Simulation summary

Calculations on an O atom (bonded to H and C, and to Hf of the surface; donating an H bond to O) of intact adsorbed CF3COOH on (-111)-oriented monoclinic HfO2 after surface hydroxylation (2.3 × 10¹⁴ terminal and 2.3 × 10¹⁴ bridging OH groups/cm²) (surface coverage 0.76 nm⁻²) with r²SCAN ΔSCF on r²SCAN+rVV10 geometries (remark: its lab check passed, but had no case like this; at best metastable, as a reacted form is lower; a bond of the surface opens) yield a core-level O 1s binding energy (from the vacuum level of the adsorbate-free surface, calibrated to one measured line) of 537.63 eV, a core-level O 1s binding-energy shift (relative to the substrate's own line) of 2.43 eV, an initial-state part of the O 1s shift (relative to the substrate's own line) of 1.26 eV and a final-state (screening) part of the O 1s shift (relative to the substrate's own line) of 1.17 eV.